Simulation summary

compound	space group	case	method	remark	result	observed
Pb₂SSe	-	2D form	LAK	doubtful	valence band maximum below the vacuum level 4.7 eV	-
gray selenium (Se)	-	-	PBE+D3(BJ)	-	mh* (harmonic average over directions) 0.223 m₀	hole mass 1.4 m_e (trigonal, density-of-states)
BaBiClMg	P4/nmm	-	MACE-MPA-0 (machine-learned potential)	-	atomic volume 37 A^3/atom	-
AlInP₂	R3m	at 8 gigapascals	revPBE	-	computed band-gap energy 1.2 eV	Al0.5In0.5P (alloy, F-43m): smallest direct gap 2.61 eV (film, 6e+17 carriers per cm³, p-type cladding layer in laser structure, photoreflectance)
Pb₂S₃Se₃Sn₄	P2/m	-0.8% equibiaxial strain in (001)	PBE	-	E_strain 0.882 meV/atom; half-trace of the in-plane stress tensor (compression negative) -0.648 GPa	-
ZnGeN2	P-6m2	-	PBE+D3(BJ)	doubtful	D(E) averaged from about 0.2 eV below to about 0.2 eV above EF 0.339 states/eV per atom	-
Co₃NiSi₈	Pmmm	-	GFN1-xTB (tight binding)	-	atomic volume 14 A^3/atom	-
AlAs₂B₃P₂	R3m	-	PET-OMat-S (machine-learned potential)	without LO-TO splitting	highest-frequency Γ mode without LO–TO splitting 754 cm⁻¹	-